ZnInGaO$_{4}$ [R3m, #160], $\mathrm{Re_{In}}$; r2SCAN meta-GGA (remark: the spin is unsure); Re local moment for q = +1 (PAW sphere) 2.56 μB
4H-SiC [P63mc], Re on C's site, on the 2a site with 4 Si neighbours at a mean 1.89 Å; r2SCAN meta-GGA (remark: the spin is unsure); Re local moment for q = +1 (PAW sphere) 1.21 μB; Re local moment for q = 0 (PAW sphere) 0.64 μB